Simulation summary

Ba3Fe2NbO9 [P-3m1]
functional: r²SCAN+U
rms displacement at 298 K (Ba, c): 0.070 Å
rms displacement at 298 K (Ba, perpendicular to c): 0.070 Å
rms displacement at 298 K (Fe, c): 0.064 Å
rms displacement at 298 K (Fe, perpendicular to c): 0.064 Å
rms displacement at 298 K (Nb, c): 0.054 Å
rms displacement at 298 K (Nb, perpendicular to c): 0.054 Å

AgYCaTe2Se [Cmcm]
functional: r²SCAN+rVV10
rms displacement at 298 K (Ag, a): 0.134 Å
rms displacement at 298 K (Ag, b): 0.123 Å
rms displacement at 298 K (Ag, c): 0.125 Å
rms displacement at 298 K (Ca, a): 0.116 Å
rms displacement at 298 K (Ca, b): 0.128 Å
rms displacement at 298 K (Ca, c): 0.161 Å